| Crystal | Space group | Case | Method | Remark | Volume [Å³ per atom] |
|---|---|---|---|---|---|
| C2NbSi | P63mc, hexagonal | at p = 12 GPa | PET-OMAD-S (machine-learned potential) | - | 11.6 |
| PdSiTi4 | P-6m2, hexagonal | - | PBE | - | 15.9 |
| tantalum tungsten carbide (Ta5W2C7) | R-3m, rhombohedral | under biaxial strain of +0.75% in the (0001) plane | PBE | - | 11.1 |
| CGeSi2 | P3m1, trigonal | - | GFN1-xTB (tight binding) | - | 17.6 |
| SSeW | P-3m1, trigonal | under uniaxial strain of -1.2% in the [1-100] direction | PET-MAD-S 1.6+D3(BJ) (machine-learned potential) | - | 19.2 |
| NbWGeSi3 | Cm | at 4 GPa | PBEsol | - | 14.0 |
| AlNi2Cu2 intermetallic | R-3m, rhombohedral | - | EAM (force field) | doubtful: it relaxed to a cell whose proportions differ from the given one's by over 8% | 12.2 |
| Ba2Hf2Se3Te3 | P-6m2 | - | BLYP | - | 35.2 |